Computed values

Q: What does SCAN give for Na2ScCrO4 [P2/m]?
A: The largest spin moment on one atom is 2.827 μB.

Task: estimate the MS2 result for a (11-20)-oriented AsKLi2 surface [R-3m] (11.0 Å film).
Answer: electron affinity 2.97 eV

Task: estimate the N12 result for the (11-20) surface of Fe3Ni5 [R3m] (6.2 Å film).
Answer: net moment 1.37 μB/atom

Task: estimate the HSEsol result for V_Al (q = 0) (site 2 of 6) in Al6As3P2Sb [Pmm2] (24-atom cell) (remark: doubtful: the moment doesn't fit the electron count, so bands are partly filled on this k-mesh).
Answer: calculated widest gap near the Fermi level 1.025 eV, calculated gap between filled and empty levels 0.000 eV, net spin moment of the cell 0.750 μB and largest spin moment on one atom 0.127 μB

Q: What does HSEsol give for the (11-20) surface of Zr4C2TeSe [P-6m2] (6.9 Å film)?
A: The density of states within about 0.2 eV of the Fermi level is 0.404 states/eV per atom.

Task: estimate the DFT-HSE06 result for P_S (4-fold site) in AsNaS2 [Cc] (1 in 16).
Answer: calculated gap between filled and empty levels 0.904 eV, net spin moment of the cell 1 μB and largest spin moment on one atom 0.287 μB

Q: What does PBEsol+D3(BJ) give for the (100) surface of Ca6Mg5Al [Immm] (8.2 Å film)?
A: The work function is 3.20 eV.

Q: What does DFT (LDA) give for a (10-10)-oriented C14 Laves phase Ag2K surface (9.9 Å film)?
A: The work function is 1.90 eV.